First-principles data

NdScBr$_3$ (space group No. 12) was studied in r²SCAN+rVV10, where its largest principal value of the r2SCAN BTE lattice thermal conductivity tensor at 300 K equals 5.12 W/m-K. AgCuCdSiTe$_4$ (space group No. 82) (temperature: 300) was studied in r2SCAN meta-GGA, where its largest principal value of the r2SCAN BTE lattice thermal conductivity tensor at 300 K equals 2.12 W/m-K, its isotope-pure κ$_{ph}$ at T = 300 K, averaged over directions (BTE, r2SCAN) equals 2.13 W/m-K, its 4ph scattering rate Γ$_{4ph}$ normalised by the total rate for heat-carrying modes at 300 K (BTE with r2SCAN force constants) equals 17.7 %, its cutoff MFP giving half of the total lattice thermal conductivity at 300 K by the BTE with the r2SCAN meta-GGA equals 107.0 nm, its r2SCAN phonon thermal conductivity in the a direction at 300 K from Boltzmann transport theory equals 2.12 W/m-K and its κ$_L$ along b at 300 K (r2SCAN, phonon BTE) equals 2.12 W/m-K. Within r2SCAN meta-GGA, Zn$_2$GeTe$_4$ (space group No. 121) is found to have a largest principal value of the r2SCAN BTE lattice thermal conductivity tensor at 300 K of 5.61 W/m-K. AgCdInSe$_3$ (space group No. 8) was studied in r²SCAN+rVV10, where its largest principal value of the r2SCAN BTE lattice thermal conductivity tensor at 300 K equals 1.02 W/m-K. Within r2SCAN meta-GGA, BeCdSn$_2$As$_4$ (space group No. 82) is found to have a largest principal value of the r2SCAN BTE lattice thermal conductivity tensor at 300 K of 12.91 W/m-K. AgCdGaTe$_3$ (space group No. 8) was studied in r2SCAN meta-GGA, where its largest principal value of the r2SCAN BTE lattice thermal conductivity tensor at 300 K equals 2.22 W/m-K. CuHgSI (space group No. 33) was studied in r2SCAN meta-GGA, where its largest principal value of the r2SCAN BTE lattice thermal conductivity tensor at 300 K equals 0.43 W/m-K. Within r2SCAN meta-GGA, chalcopyrite CuGaSe$_2$ (temperature: 300) is found to have a largest principal value of the r2SCAN BTE lattice thermal conductivity tensor at 300 K of 8.70 W/m-K, an isotope-pure κ$_{ph}$ at T = 300 K, averaged over directions (BTE, r2SCAN) of 8.37 W/m-K, a 4ph scattering rate Γ$_{4ph}$ normalised by the total rate for heat-carrying modes at 300 K (BTE with r2SCAN force constants) of 15.3 %, a cutoff MFP giving half of the total lattice thermal conductivity at 300 K by the BTE with the r2SCAN meta-GGA of 293.2 nm, a r2SCAN phonon thermal conductivity in the a direction at 300 K from Boltzmann transport theory of 8.09 W/m-K and a κ$_L$ along b at 300 K (r2SCAN, phonon BTE) of 8.09 W/m-K. MgGa$_2$GeN$_4$ (space group No. 31) (temperature: 300, grain: 20) was studied in r2SCAN meta-GGA, where its largest principal value of the r2SCAN BTE lattice thermal conductivity tensor at 300 K equals 97.11 W/m-K, its isotope-pure κ$_{ph}$ at T = 300 K, averaged over directions (BTE, r2SCAN) equals 99.15 W/m-K, its 4ph scattering rate Γ$_{4ph}$ normalised by the total rate for heat-carrying modes at 300 K (BTE with r2SCAN force constants) equals 2.6 %, its cutoff MFP giving half of the total lattice thermal conductivity at 300 K by the BTE with the r2SCAN meta-GGA equals 466.3 nm, its r2SCAN phonon thermal conductivity in the a direction at 300 K from Boltzmann transport theory equals 92.13 W/m-K and its κ$_L$ along b at 300 K (r2SCAN, phonon BTE) equals 87.38 W/m-K. Within r2SCAN meta-GGA, Sr2YSbO6 (space group P21/c) (temperature: 300) is found to have a largest principal value of the r2SCAN BTE lattice thermal conductivity tensor at 300 K of 3.57 W/m-K, an isotope-pure κ$_{ph}$ at T = 300 K, averaged over directions (BTE, r2SCAN) of 3.37 W/m-K, a 4ph scattering rate Γ$_{4ph}$ normalised by the total rate for heat-carrying modes at 300 K (BTE with r2SCAN force constants) of 10.0 %, a cutoff MFP giving half of the total lattice thermal conductivity at 300 K by the BTE with the r2SCAN meta-GGA of 32.0 nm, a r2SCAN phonon thermal conductivity in the a direction at 300 K from Boltzmann transport theory of 3.24 W/m-K and a κ$_L$ along b at 300 K (r2SCAN, phonon BTE) of 3.29 W/m-K. Within r2SCAN meta-GGA, rock-salt BaPo is found to have a largest principal value of the r2SCAN BTE lattice thermal conductivity tensor at 300 K of 5.60 W/m-K and a r2SCAN lattice thermal conductivity for 50 nm grains normalized to the bulk value at 300 K of 56.3 %. Within r2SCAN meta-GGA, LiZn$_2$GaS$_4$ (space group No. 121) is found to have a largest principal value of the r2SCAN BTE lattice thermal conductivity tensor at 300 K of 16.40 W/m-K and a r2SCAN gain in phonon thermal conductivity at 300 K with all elements monoisotopic of 3.69 %. BiSbTe$_3$ (space group No. 10) was studied in r²SCAN+rVV10, where its largest principal value of the r2SCAN BTE lattice thermal conductivity tensor at 300 K equals 1.87 W/m-K. Within r2SCAN meta-GGA, BaTa2O6 (space group Pbam) (temperature: 300, grain: 20) is found to have a largest principal value of the r2SCAN BTE lattice thermal conductivity tensor at 300 K of 9.10 W/m-K, an isotope-pure κ$_{ph}$ at T = 300 K, averaged over directions (BTE, r2SCAN) of 4.70 W/m-K, a 4ph scattering rate Γ$_{4ph}$ normalised by the total rate for heat-carrying modes at 300 K (BTE with r2SCAN force constants) of 7.1 %, a cutoff MFP giving half of the total lattice thermal conductivity at 300 K by the BTE with the r2SCAN meta-GGA of 8.4 nm, a r2SCAN phonon thermal conductivity in the a direction at 300 K from Boltzmann transport theory of 2.63 W/m-K and a lattice thermal conductivity along the c axis at 300 K (BTE, r2SCAN) of 9.10 W/m-K. ZnInGaSe4 (space group I-4) was studied in r²SCAN+rVV10, where its largest principal value of the r2SCAN BTE lattice thermal conductivity tensor at 300 K equals 6.33 W/m-K. Within r2SCAN meta-GGA, Ga$_4$TiO$_8$ (space group No. 12) is found to have a largest principal value of the r2SCAN BTE lattice thermal conductivity tensor at 300 K of 17.17 W/m-K. InV2O5 (space group C2/c) (temperature: 300, grain: 50) was studied in r2SCAN meta-GGA (remark: without scattering by electrons or spins), where its largest principal value of the r2SCAN BTE lattice thermal conductivity tensor at 300 K equals 7.31 W/m-K, its isotope-pure κ$_{ph}$ at T = 300 K, averaged over directions (BTE, r2SCAN) equals 6.74 W/m-K, its r2SCAN phonon thermal conductivity in the a direction at 300 K from Boltzmann transport theory equals 5.89 W/m-K, its κ$_L$ along b at 300 K (r2SCAN, phonon BTE) equals 7.05 W/m-K and its lattice thermal conductivity along the c axis at 300 K (BTE, r2SCAN) equals 7.28 W/m-K. Within r2SCAN meta-GGA, B1 CaPo is found to have a largest principal value of the r2SCAN BTE lattice thermal conductivity tensor at 300 K of 8.05 W/m-K. K$_2$NaInSb$_2$ (space group No. 64) was studied in r²SCAN+rVV10, where its largest principal value of the r2SCAN BTE lattice thermal conductivity tensor at 300 K equals 1.86 W/m-K and its increase in lattice thermal conductivity on isotopic purification at 300 K (dispersion-corrected r2SCAN) equals 0.24 %. Within r2SCAN meta-GGA, Rb$_4$HfO$_4$ (space group No. 14) is found to have a largest principal value of the r2SCAN BTE lattice thermal conductivity tensor at 300 K of 0.84 W/m-K. Within r²SCAN+rVV10, zinc-blende GaSb (space group No. 216) is found to have a largest principal value of the r2SCAN BTE lattice thermal conductivity tensor at 300 K of 37.93 W/m-K. Zn$_5$Se$_4$S (space group No. 44) was studied in r²SCAN+rVV10, where its largest principal value of the r2SCAN BTE lattice thermal conductivity tensor at 300 K equals 15.95 W/m-K. CdZnGe2As4 (space group I-4) was studied in r²SCAN+rVV10, where its largest principal value of the r2SCAN BTE lattice thermal conductivity tensor at 300 K equals 10.14 W/m-K. NaGd$_4$S$_5$ (space group No. 87) (temperature: 300) was studied in r2SCAN meta-GGA (remark: without scattering by electrons or spins; metallic, and in good metals electrons carry most of the heat; the lattice part leaves out scattering by electrons, so may be too high), where its largest principal value of the r2SCAN BTE lattice thermal conductivity tensor at 300 K equals 31.17 W/m-K, its isotope-pure κ$_{ph}$ at T = 300 K, averaged over directions (BTE, r2SCAN) equals 26.09 W/m-K, its r2SCAN phonon thermal conductivity in the a direction at 300 K from Boltzmann transport theory equals 21.90 W/m-K, its κ$_L$ along b at 300 K (r2SCAN, phonon BTE) equals 21.90 W/m-K and its lattice thermal conductivity along the c axis at 300 K (BTE, r2SCAN) equals 31.17 W/m-K.